DFT results

According to HSE, CuIrTeO6 (space group P-31c) has a computed min. direct gap of 0.44 eV.

According to r2SCAN + SOC, SrMnFeC2 (space group I-4m2, no. 119) has an anisotropy constant K of 1.24 MJ/m³, a magnetic anisotropy energy (MAE) of 0.26 meV per magnetic atom and a spin magnetisation of 0.18 T.